* AlAsIn2N2 (space group P3m1), +2% biaxial strain in (0001), no Poisson relaxation: r2SCAN meta-GGA mean nearest-neighbour distance 2.136 Å, shortest center-to-vertex distance in the As coordination polyhedron 2.370 Å, longest As–neighbour distance in the first coordination sphere 2.709 Å
* HfPtS3Te (space group P3m1), uniaxially strained by +1.5% along [0001]: MN15-L E_onset (α = 10 μm⁻¹) 1.513 eV, power reflection coefficient at 589 nm 36.44 %, refractive index n (λ = 589 nm) 3.412, extinction coefficient k at 589 nm 1.417, refractive index n (λ = 193 nm) 2.350, extinction coefficient k at 193 nm 1.716
* Ge6PtS2Se5 (space group C2/m): r2SCAN meta-GGA (remark: doubtful: it includes the strain energy of another functional's geometry) formation energy -0.13 eV per atom
* Na2PtC6N6 (space group P-31m), +1.5% biaxial strain in the (0001) plane, other dimensions held: mTASK (remark: doubtful) direction-averaged hole mass mh (harmonic mean) 4.530 mₑ